DFT results

splitting of W(CH₃)Cl₅* into co-products WCl₅* and CH₃* on the (110) face of tungsten | RPBE//rev-vdW-DF2 (remark: the path may rise further; the barrier may be far too high, as the path may not begin at the reactant's lowest pose; only an estimate, as no saddle converged; the top lies below the separated reactants or products) | activation barrier from the adsorbed reactant -0.09 eV
gaseous W(NH2NH)Br4 | ωB97X-D3(BJ) | dipole moment 5.01 D
TiO₂ in the amorphous state, reaction Ti-O + CH3OH → Ti-OCH3 + H-O of one molecule with one Ti-O bond, local geometry of one site selected for a low transition state: Ti–O 2.08 Å, Ti–O–Ti 143°, 5 O nearest neighbours at the attacked Ti, 2 Ti at the leaving O | PBE0-D3(BJ) on r2SCAN+rVV10 geometries (remark: the same calculation in r2SCAN+rVV10 missed its lab check on reaction energies; a learned potential made the glass; other bonds change too; the search is unsure in glasses with a metal; the attacked bond doesn't fully break) | reaction energy (from the free gas and the empty glass, negative if favourable) -0.14 eV
clean m-ZrO₂(1̄11), O atom (bonded to C, and to Zr of the surface) of intact adsorbed acetone, adsorption density 0.75 nm⁻² | HSE06 ΔSCF on r2SCAN+rVV10 geometries (remark: its lab check passed, but had no case like this; a bond of the surface opens) | core-level O 1s binding energy (from the vacuum level of the adsorbate-free surface, calibrated to one measured line) 535.63 eV | core-level O 1s binding-energy shift (relative to the substrate's own line) 0.45 eV
monoclinic Al₇BN₈ [Cm], Ni substituting for Al, chemically ordered alloy, 4b site, 4 N neighbors, mean bond length 1.90 Å | DD-RSH-CAM (remark: less sure for a partly filled d or f shell; this method missed its lab check) | transition level above valence band (+2/0) 1.73 eV | transition level below conduction band (+2/0) 4.16 eV | transition level above valence band (0/-1) 1.89 eV | transition level below conduction band (0/-1) 4.00 eV | transition level above valence band (-1/-2) 5.32 eV | transition level below conduction band (-1/-2) 0.57 eV
substitutional Nb at a site 4.1 Å below the Cu(111) surface | rev-vdW-DF2 | height of Nb above the clean surface's top atoms -4.06 Å | displacement of Nb from the lattice site 0.09 Å | distance from Nb to the nearest Cu 2.58 Å | Bader charge of Nb 0.96 e | largest displacement of a host atom 0.14 Å
hydroxylated monoclinic HfO2(-111), with 2.3 terminal OH, 2.3 bridging OH and 2.3 H2O per nm², one impact of a neutral 50 eV Ar atom, incident along the normal, aimed at a point 0.1 Å from the highest Hf atom, on a line that passes 1.78 Å from O 1.0 Å below the top and 0.10 Å from Hf 2.1 Å below the top, slab at 0 K | r2SCAN molecular dynamics (remark: the pseudopotentials make the closest collision's repulsion too high; one trajectory, not a mean) | greatest depth of the Ar (below the host's highest atom, negative above it) 0.79 Å | closest approach of the projectile to any H atom 2.17 Å | closest approach of the projectile to any Hf atom 1.38 Å | closest approach of the projectile to any O atom 1.98 Å
zinc-blende InP [F4̄3m], complex of O substituting for P and an In-site vacancy, charge -1, spin 1/2, about Cs symmetry, nucleus: O with 3 In at 2.18 Å, part of the defect, 4.82 Å from the atom with the most spin | DD-PBE0 on HSE06 geometries | isotropic ¹⁷O hyperfine coupling a 0.31 MHz | axial ¹⁷O hyperfine coupling b (A∥ = a + 2b) -0.13 MHz | quadrupole coupling eQVzz/h of ¹⁷O 7.09 MHz | net spin on the atom (in its Voronoi cell) 0.001 electrons
amorphous SiO₂ surface with 1.4 free OH/nm², etch step (*O)2SiF2 + H2O(g) → (*O)SiF2(OH) + *OH (H2O breaking the Si-O back bond; once the site has reacted with 1 HF), fourfold-coordinated Si, initially 1.58/1.58 Å from its F neighbors and 1.59/1.61 Å from its O neighbors, 1.61 Å bond dissociates, 1.45 nm² simulation cell | HSE06-D3(BJ)//r2SCAN+rVV10 (remark: not checked against measurements; one patch of a glass that a learned potential made; one site of one small amorphous model; the surface is metastable, as it has a lower form) | adsorption energy before reaction (negative if bound) -0.41 eV | reaction energy (from the separated reactants to the product) -0.81 eV
AlF₃, recoil event initiated on the fluorine sublattice, α-AlF₃ structure, struck atom bonded to 2 Al, 176-atom cell, T = 0 K, recoil about 3° off [112̄0] and 39° off the nearest bond vector, passing 0.2 Å from the F atom 4.8 Å ahead, one 22.6 eV recoil run | r2SCAN molecular dynamics | potential energy over the perfect crystal's (at 2.97 fs) 1.82 eV | potential energy over the perfect crystal's (at 4.46 fs) 4.28 eV | potential energy over the perfect crystal's (at 6 fs) 6.83 eV | potential energy over the perfect crystal's (at 9.4 fs) 8.81 eV | potential energy over the perfect crystal's (at 13.51 fs) 8.83 eV | potential energy over the perfect crystal's (at 19.87 fs) 9.45 eV
adsorbate-free GaN(101̄0), etch step NF3(g) → 3 F (each on 1 Ga) + N (on 1 N), which frees N2, with the surface's Ga-N formed, and Ga-N and Ga-N parted (NF3 breaking its N-F bond), computational cell spanning 0.99 nm² in the surface plane | rev-vdW-DF2//r2SCAN+rVV10 (remark: not checked against measurements) | activation barrier (from the adsorbed state) 0.04 eV | transition-state energy (relative to the separated reactants) -0.24 eV | reverse barrier 7.39 eV | overall barrier (largest rise from any state to a later one) 0.04 eV
clean amorphous InGaZnO₄ surface, band of the rock of CH3 bonded to Al (the 2nd highest in wavenumber of 4 such; one mode per cell) at the reacting site before the step AlMe2* → AlMe* + Me* (earlier: AlMe3 monomer dissociates at its bond to Me), cell covering 1.2 square nanometres | DFT-PBEsol (remark: not checked against measurements; one small patch, and a learned potential made the glass) | infrared intensity (per cell, field normal to the surface) 15 km/mol